crystal & space group & system & method & remark & E$_f$ [eV] \\
\hline
F5 Pd1 Pt1 & C2/c, #15 & Cu$_\text{i}^{×}$ center, 28-atom cell, chemical potentials of the pure elements & r2SCAN & doubtful & -1.21 \\
Al4 Ga3 In1 P8 & R3m, #160 & Ga$_\text{Al}^{×}$ center (site 1 of 4), 48-atom cell, chemical potentials of the pure elements & SevenNet-0+D3(BJ) (machine-learned potential) & - & 0.40 \\
Cu1 Na1 S1 & P6$_3$/mmc, #194 & O$_\text{i}^{×}$ center, 24-atom cell, chemical potentials of the pure elements & AM05 & doubtful: it includes the strain energy of another functional's geometry & -0.37 \\
P3 S1 Sc8 Te3 & R-3m, #166 & P$_\text{i}^{×}$ center, 30-atom cell, chemical potentials of the pure elements & r2SCAN+rVV10 & - & -3.91 \\
Y2RhPt5 & Pbam & neutral Pt-on-Rh antisite, 32-atom cell, from the pure elements & PET-MAD-S 1.6 (machine-learned potential) & - & -0.59 \\
C2 Ge2 Si3 & Cm, #8 & C$_\text{Ge}^{×}$ center (site 1 of 4), 42-atom cell, chemical potentials of the pure elements & LDA & doubtful: it includes the strain energy of another functional's geometry & -0.62 \\
ordered Hf$_{0.2}$Ti$_{0.8}$S$_2$ & P-3m1, #164 & V$_\text{S}^{×}$ center (site 3 of 5), 45-atom cell, chemical potentials of the pure elements & r2SCAN+D3(BJ) & - & 2.43 \\
Ag1 Ca2 N1 Rh1 & P4/mmm, #123 & Ag$_\text{Rh}^{×}$ center, 30-atom cell, chemical potentials of the pure elements & PET-OMAD-S (machine-learned potential) & - & 1.65 \\
Ga1 Ir1 Mn1 Pt1 & I-4m2, #119 & V$_\text{Ga}^{×}$ center, 32-atom cell, chemical potentials of the pure elements & r2SCAN+rVV10 & doubtful: it includes the strain energy of another functional's geometry & 2.89 \\
Cd2Sn3ZnO6 & Cm & neutral F interstitial, 24-atom cell, from the pure elements & mBEEF & doubtful: it includes the strain energy of another functional's geometry & -2.95 \\
Ba3 Ca1 Ga3 & P6$_3$/mmc, #194 & Ga$_\text{i}^{×}$ center, 42-atom cell, chemical potentials of the pure elements & HSE06 & doubtful: it includes the strain energy of another functional's geometry & 0.64 \\
CsHg2InTe4 & I222 & neutral Hg interstitial, 32-atom cell, from the pure elements & r2SCAN & - & 0.00 \\
Ru1 Ta2 W1 & Fm-3m, #225 & Ru$_\text{W}^{×}$ center, 32-atom cell, chemical potentials of the pure elements & optB88-vdW & doubtful: it includes the strain energy of another functional's geometry & -0.30 \\
Ag9Al2Sn & P4/mmm & neutral Ag vacancy (site 1 of 4), 24-atom cell, from the pure elements & PBEsol & - & 0.68 \\
Ag1 Au6 In2 Sb1 & Cm, #8 & V$_\text{In}^{×}$ center (10-fold site), 30-atom cell, chemical potentials of the pure elements & HSE06 & doubtful: it includes the strain energy of another functional's geometry & 1.21 \\
Cu6 Mg1 O8 & Fm-3m, #225 & Mg$_\text{i}^{×}$ center, 30-atom cell, chemical potentials of the pure elements & r2SCAN & - & -1.32 \\
Al4 As5 In4 Sb3 & Cm, #8 & Al$_\text{As}^{×}$ center (site 3 of 5), 32-atom cell, chemical potentials of the pure elements & PET-OMAD-S (machine-learned potential) & - & 1.94 \\
Ge1 O8 Sn1 Zn4 & C2/m, #12 & Ge$_\text{Zn}^{×}$ center (4-fold site), 28-atom cell, chemical potentials of the pure elements & r2SCAN & - & 2.76 \\
Hf3 N5 Ti1 Zr1 & R3m, #160 & V$_\text{Zr}^{×}$ center, 40-atom cell, chemical potentials of the pure elements & PET-OMat-S (machine-learned potential) & - & 2.23 \\
Ag1 Pd2 Y5 & Fmmm, #69 & V$_\text{Pd}^{×}$ center, 32-atom cell, chemical potentials of the pure elements & HSE06 & doubtful: it includes the strain energy of another functional's geometry & 2.77 \\
Tl2ZnI4 & P21 & neutral I vacancy (site 2 of 4), 28-atom cell, from the pure elements & HSE06 & doubtful: it includes the strain energy of another functional's geometry & 3.24 \\
Ti3VC2P2 & P3m1 & neutral V-on-Ti antisite (site 3 of 3), 32-atom cell, from the pure elements & LDA & doubtful: it includes the strain energy of another functional's geometry & 0.78 \\
Ag1 Ge2 Sr2 & C2/m, #12 & Ge$_\text{i}^{×}$ center, 30-atom cell, chemical potentials of the pure elements & WC & doubtful: it includes the strain energy of another functional's geometry & 1.23 \\
Ga6 Rh1 Y2 & P-3, #147 & N$_\text{i}^{×}$ center, 27-atom cell, chemical potentials of the pure elements & LDA & doubtful: it includes the strain energy of another functional's geometry & -0.30 \\